formula  symmetry  system  measured  method  remark  result
monoclinic KInP2O7 (potassium indium diphosphate)  P21/c  (001) face, outermost layer a half-occupied layer of O, subsurface O  -  r²SCAN  -  energy of filled surface states above the top of the valence band 0.38 eV; bulk CBM minus lowest unoccupied surface-state energy 0.55 eV; scalar surface stress ½ Tr f (positive if tensile) 0.8 N/m
Sr4AlNbO8  P21/c  (102) surface, ending in O over Nb  -  r²SCAN  -  surface energy γ 0.9 J m-2
monoclinic hafnium oxide  P21/c  Sr–Si complex (SrHf–SiHf)  -  HSE  the host may rearrange around Si_Hf–Sr_Hf(+1); a lower state of Si_Hf–Sr_Hf(+1) may be missing; shallow levels aren't counted  max. stable charge state 1 e
tetragonal Nb2Al intermetallic  P42/mnm  interchange of one Al atom and one Nb atom, charge: 0  -  r²SCAN  -  site-exchange energy for two neighboring atoms 1.46 eV
Sr0.5La0.5Al4  I4/mmm  random alloy  -  r²SCAN  -  enthalpy of formation -0.3 eV per atom
orthorhombic Y2TiO5  Pnma  Y antisite on the Ti site (YTi)  -  r2SCAN with HSE06 band edges  -  luminescence band width at 300 K for capture of an electron by the defect with charge 0 0.71 eV
4H-germanium  -  substitutional Al dopant (AlGe), site multiplicity 4, Wyckoff letter e, coordinates 0 0 0.09  Ge (Fd-3m): defect level above the valence band = 0.01 eV (for Al, acceptor ionization energy); Ge (diamond, Fd-3m): defect level above the valence band = 0.0102 eV (for Al, acceptor)  r2SCAN with HSE06 band edges  -  (-/0) level relative to the valence band maximum 0.02 eV; (-/0) level's depth below the conduction band minimum 0.55 eV
orthorhombic barium copper scandium selenide (BaCuScSe3)  Cmcm  (100) face, outermost layer BaCuScSe3, subsurface BaCuScSe3  -  r²SCAN  -  scalar surface stress ½ Tr f (positive if tensile) 0.7 N/m
Zn5SeS4  I-4m2  S vacancy, site 4f at 0 0.5 0.65  -  r2SCAN with HSE06 band edges  -  full width at half maximum of the emission band at 300 K for hole capture at charge +1 0.56 eV
Pb2ZrTiO6  R3m  W on Ti's site  -  HSE  -  zero-phonon line for hole capture in charge state +1 2.84 eV; relaxation energy for hole capture in charge state +1 0.94 eV; mean energy of the phonons coupled to hole capture by a centre of charge +1 83 meV; classical activation energy for non-radiative capture of a hole by the defect with charge +1 0.96 eV; free-to-bound emission peak (radiative hole capture, initial q = +1) 1.90 eV; full width at half maximum of the emission band at 300 K for hole capture at charge +1 0.68 eV
orthorhombic CaTaO2N (calcium tantalum oxynitride)  Pmc21  (100) face, outermost layer CaO, subsurface O, from the bulk band edges  -  r²SCAN  -  CBM depth below vacuum 1.1 eV
rhombohedral SrLaSbTe  R3m  La antisite on the Sr site (LaSr)  -  HSE  -  (0/+) level relative to the valence band maximum 0.90 eV; (0/+) level's depth below the conduction band minimum 0.01 eV